First-principles data

Within r²SCAN+rVV10//rev-vdW-DF2, NH3* decomposition to NH2* and H* on the (111) face of rhodium carrying 1.9 acetylacetonate groups per square nanometer (1.57 nm² cell, acac: acetylacetonate) (remark: the same calculation in rev-vdW-DF2 missed its lab check on clean surfaces' barriers; the slab's lower magnetic state isn't used; the clean surface's cell may differ in width) is found to have a transition-state destabilization relative to the clean surface, both energies referenced to the gas (positive = less stable) of 0.05 eV. Within RPBE//rev-vdW-DF2, the decomposition of CH3CH2OH* to CH3CH2O* + H* on the (0001) surface of ruthenium precovered with ethylbenzene at 1.3 molecules per square nanometer (1.59 nm² cell, PhEt: ethylbenzene) (remark: the clean surface's cell may differ in width) is found to have a transition-state destabilization relative to the clean surface, both energies referenced to the gas (positive = less stable) of 0.22 eV. the dissociation of adsorbed BCl3 into adsorbed BCl2 and Cl on B-precovered Mo(321) (23.4 B atoms per nm²) (1.11 nm² cell) was studied in optB88-vdW//rev-vdW-DF2 (remark: the same calculation in rev-vdW-DF2 missed its lab check on clean surfaces' barriers; the layer has a lower arrangement that the search missed; the saddle has no imaginary mode on a rigid slab; the surface itself rearranges; counts from the reactant's rearranged layer; the clean surface was searched harder than the layer), where its transition-state destabilization relative to the clean surface, both energies referenced to the gas (positive = less stable) equals 1.52 eV. Within r²SCAN+rVV10//rev-vdW-DF2, the reaction Ir(MeCp)(chd)* → Ir(chd)* + (MeCp)* on Ir(111) precovered with 5.0 O per nm² (1.61 nm² cell, chd: 1,3-cyclohexadiene) (remark: the same calculation in rev-vdW-DF2 missed its lab check on clean surfaces' barriers; the barrier may be too high, as the path starts above the reactants' lowest state; the clean surface's value is doubtful; DFT didn't follow the whole path; it binds differently on the clean surface) is found to have a transition-state destabilization relative to the clean surface, both energies referenced to the gas (positive = less stable) of 0.39 eV. Within rev-vdW-DF2, the MoSi2(112) surface reaction Si2H6* → SiH3SiH2* + H* (tetragonal structure, Si-terminated slab, 16.9 at./nm² of preadsorbed Si) (1.24 nm² cell) (remark: this method missed its lab check on clean surfaces' barriers; the layer has a lower arrangement that the search missed; the surface itself rearranges; counts from the reactant's rearranged layer; it binds differently on the clean surface) is found to have a transition-state destabilization relative to the clean surface, both energies referenced to the gas (positive = less stable) of -0.13 eV.